Calculated properties

AM05 run on Cs2HgClBr3 (Immm), +1% biaxial strain in the (100) plane, other dimensions held finished: calculated Eg = 1.24 eV
r²SCAN run on Zr3Cd (Pm-3m, #221) finished: electronic DOS in a window of about ±0.2 eV centered on the Fermi energy = 0.866 states/eV per atom, avg. Fermi velocity vF = 2.819 10⁵ m/s, orientationally averaged unscreened plasma frequency = 3.371 eV, direction-averaged ρλ = 17.21 10⁻¹⁶ Ω m²
HSE06 run on Sc2RuZn2 (I4/mmm, #139) finished: electronic DOS in a window of about ±0.2 eV centered on the Fermi energy = 0.224 states/eV per atom
r²SCAN run on Rh3Cu (P4/mmm, #123) finished: electronic DOS in a window of about ±0.2 eV centered on the Fermi energy = 0.978 states/eV per atom, isotropic shear modulus μ (Hill approximation) = 118.8 GPa, Young's modulus E in the Hill approximation = 306.0 GPa, elastic modulus C11 = 421.1 GPa, elastic modulus C12 = 132.4 GPa, elastic modulus C13 = 190.6 GPa